DFT results

- bare cubic TaN(100), distorted, surface Ta atom (bonded to 5 N, and to O of the adsorbate; 0.6 Å below the adsorbate-free surface's top heavy atom) beside reacted acetic acid (split into C2H3O (on Ta) and OH (on Ta)), coverage 0.65 per nm²: r2SCAN ΔSCF on r2SCAN+rVV10 geometries (remark: its lab check passed, but had no case like this; the thin slab distorts; the surface is metastable, as it has a lower form; the slab is probably too thin, so it may be 0.4 eV off; other products may be lower) core-level Ta 4f7/2 binding-energy shift (relative to the substrate's own line) -0.14 eV, initial-state part of the Ta 4f7/2 shift (relative to the substrate's own line) -0.19 eV, final-state (screening) part of the Ta 4f7/2 shift (relative to the substrate's own line) 0.05 eV
- hydroxylated α-Al2O3(0001), with 15.3 bridging OH per nm², Ta atom (in C8H24N4Ta; bonded to 4 N, and to O of the surface) of the adsorbed product of the step O-H* + Ta(NMe2)5 → O-Ta(NMe2)4* + HNMe2, coverage 0.73 per nm²: PBEsol ΔSCF on r2SCAN+rVV10 geometries (remark: not checked against measurements; the product may have lower forms; less sure for a transition metal in a compound) core-level Ta 4f7/2 binding-energy shift (relative to Ta bonded to 5 N in gaseous Ta(NMe2)5) -0.45 eV
- dehydrated amorphous SiO<sub>2</sub> surface exposing strained silicon atoms and bearing 1.4 free OH groups per square nanometer, Ta atom (in Cl5Ta; bonded to 5 Cl, and to O of the surface) of reacted TaCl5 (inserted into a surface Si-O bond), θ = 0.69 nm⁻²: HSE06 ΔSCF on r2SCAN+rVV10 geometries (remark: not checked against measurements; one small patch, and a learned potential made the glass; the surface is metastable, as it has a lower form; other products may be lower; less sure for a transition metal in a compound) core-level Ta 4f7/2 binding-energy shift (relative to Ta bonded to 5 Cl in gaseous TaCl5) -1.02 eV
- Ru(0001) with a quarter monolayer of atomic oxygen adsorbed at hcp hollows in a (2×2) arrangement, Ta atom (bonded to 5 Cl, and to O of the surface) of intact adsorbed TaCl5, θ = 0.99 nm⁻²: RPBE ΔSCF on r2SCAN+rVV10 geometries (remark: not checked against measurements; less sure for a transition metal in a compound) core-level Ta 4f7/2 binding-energy shift (relative to Ta bonded to 5 Cl in gaseous TaCl5, after adding the adsorbate-free surface's work function) -3.80 eV
- hydroxylated (-111) surface of monoclinic HfO<sub>2</sub> with 2.3 terminal and 2.3 bridging OH groups per nm², Ta atom (in Cl4Ta; bonded to 4 Cl, and to 2 O of the surface) of the adsorbed product of the step O-H* + TaCl5 → O-TaCl4* + HCl, θ = 0.76 nm⁻²: r2SCAN ΔSCF on r2SCAN+rVV10 geometries (remark: not checked against measurements; the product may have lower forms; less sure for a transition metal in a compound) core-level Ta 4f7/2 binding-energy shift (relative to Ta bonded to 5 Cl in gaseous TaCl5) -2.30 eV, initial-state part of the Ta 4f7/2 shift (relative to Ta bonded to 5 Cl in gaseous TaCl5) -1.20 eV, final-state (screening) part of the Ta 4f7/2 shift (relative to Ta bonded to 5 Cl in gaseous TaCl5) -1.10 eV